DFT results

r2SCAN+rVV10 predicts that the band of the rock of CH3 bonded to C (mixed with the C-C stretch of CH3 bonded to C; rock of CH3 bonded to N; the lower in wavenumber of 2 such; 2 modes per cell) at the reacting site after the step O-H* + O-Hf(NEtMe)3* → (O)2Hf(NEtMe)2* + HNEtMe (earlier: Hf(NEtMe)4 binds at O-H and loses NEtMe as HNEtMe) on amorphous SiO2 slab bearing 4.1 OH per square nanometer of surface (1.5 nm² per periodic cell) (remark: one small patch, and a learned potential made the glass; the product may have lower forms) has a share of the named motion in the band of 21 %.